Calculations on a neutral V_Br center in RbKBrI [P4/mmm, tetragonal] (32-atom simulation cell, with respect to the elemental phases) with MACE-MPA-0 (machine-learned potential) yield a defect formation energy of 3.34 eV.
Calculations on a neutral V_Si center (10-fold site) in CoNiSi4 [R-3m, rhombohedral] (24-atom simulation cell, with respect to the elemental phases) with DFT-PBEsol yield a defect formation energy of 2.48 eV.
With DFT (r2SCAN), we obtain for a neutral V_Ge center (site 2 of 2) in Ge3SiO8 [C2, monoclinic] (24-atom simulation cell, with respect to the elemental phases) a defect formation energy of 11.96 eV.
Calculations on a neutral V_Mo center in WMoTe4 [P-6m2, hexagonal] (24-atom simulation cell, with respect to the elemental phases) with optB88-vdW (remark: doubtful: it includes the strain energy of another functional's geometry) yield a defect formation energy of 2.58 eV.
Calculations on a neutral V_Ti center in TiAl [P-6m2, hexagonal] (aluminum-rich, 36 atoms/cell) with DFT-PBEsol yield a defect formation energy of 1.86 eV.
With DFT (r2SCAN), we obtain for a neutral Cu-on-Al antisite (next to 8 Al, 1 Cu and 5 Ni) in Ni2CuAl3 [P4mm] (24-atom cell, from the pure elements) (remark: doubtful: it includes the strain energy of another functional's geometry) a defect formation energy of 0.75 eV.
Calculations on a neutral V_Na center (next to 3 Cl and 3 I) in Na3ClI2 [P-3m1, trigonal] (24-atom simulation cell, with respect to the elemental phases) with DFT (LDA) (remark: doubtful: it includes the strain energy of another functional's geometry) yield a defect formation energy of 3.68 eV.
Calculations on a neutral Zr vacancy in Zr3TiN4 [Pm-3m] (32-atom cell, from the pure elements) with rVV10 (remark: doubtful: it includes the strain energy of another functional's geometry) yield a defect formation energy of 3.02 eV.
Calculations on a neutral Sn_Ge center in Mg2SnGeO6 [R3, rhombohedral] (40-atom simulation cell, with respect to the elemental phases) with PET-OMat-S (machine-learned potential) yield a defect formation energy of 0.32 eV.
Calculations on a neutral C vacancy (next to 6 Zr) in HfZrC2 [R-3m] (32-atom cell, from the pure elements) with DFT-PBEsol yield a defect formation energy of 1.32 eV.
With MACE-MPA-0 (machine-learned potential), we obtain for a neutral O interstitial in PdAu [R-3m] (32-atom cell, Pd-rich) a defect formation energy of 0.93 eV.
With DFT-PBEsol, we obtain for a neutral As vacancy (site 3 of 5) in In4AlAs5 [Cm] (30-atom cell, from the pure elements) (remark: doubtful: it includes the strain energy of another functional's geometry) a defect formation energy of 2.30 eV.
Calculations on a neutral Ga_Al center in ZnAlGaSe4 [I-4, tetragonal] (35-atom simulation cell, with respect to the elemental phases) with r2SCAN+rVV10 yield a defect formation energy of 0.75 eV.
With vdW-DF-cx, we obtain for a neutral Ti vacancy in TiO2-II [Pbcn] (24-atom cell, O-rich) (remark: doubtful: it includes the strain energy of another functional's geometry) a defect formation energy of 5.44 eV.
With DFT-PBE, we obtain for a neutral V_Si center (site 4 of 6) in Si6C5Ge [P1, triclinic] (24-atom simulation cell, with respect to the elemental phases) (remark: doubtful: it includes the strain energy of another functional's geometry) a defect formation energy of 0.35 eV.
Calculations on a neutral Te vacancy in TaWS3Te [P3m1] (24-atom cell, from the pure elements) with PET-MAD-S 1.6 (machine-learned potential) (remark: doubtful: it includes the strain energy of another functional's geometry) yield a defect formation energy of 2.08 eV.
With DFT (LDA), we obtain for a neutral V_Si center in Ti2CSi [Pmm2, orthorhombic] (biaxial ε_∥ = +0.8%, (001) plane in the ordered lattice's basis, cell size 32 atoms, μ_i at pure-element values) (remark: doubtful: it includes the strain energy of another functional's geometry) a defect formation energy of 2.16 eV.
Calculations on a neutral V_O center (site 2 of 8) in SiO2 [P1, triclinic] (oxygen-rich, 24 atoms/cell) with DFT-PBE yield a defect formation energy of 5.53 eV.
With MACE-MPA-0 (machine-learned potential), we obtain for a neutral V_Cl center (site 3 of 3) in K3Mn2Cl7 [I4/mmm, tetragonal] (24-atom simulation cell, with respect to the elemental phases) a defect formation energy of 2.42 eV.
Calculations on a neutral H_i center in CaI2 [Pnnm, orthorhombic] (calcium-rich, 24 atoms/cell) with r2SCAN+rVV10 (remark: doubtful: it includes the strain energy of another functional's geometry) yield a defect formation energy of 2.13 eV.
Calculations on a neutral V_Pt center in a sheet of PtSe2 (platinum-rich, 36 atoms/cell) with DFT-PBEsol yield a defect formation energy of 3.33 eV.
With DFT (r2SCAN), we obtain for a neutral V_Zn center (next to 3 Se and 1 Te) in Zn2SeTe [R3m, rhombohedral] (28-atom simulation cell, with respect to the elemental phases) a defect formation energy of 2.81 eV.
With PBE+D3(BJ), we obtain for a neutral In-on-Ga antisite in In3GaTe2Se2 [P3m1] (32-atom cell, from the pure elements) a defect formation energy of 0.11 eV.
Calculations on a neutral Pt vacancy in pyrite-type PtSb2 [Pa-3] (24-atom cell, Sb-rich) with DFT-PBE yield a defect formation energy of 1.70 eV.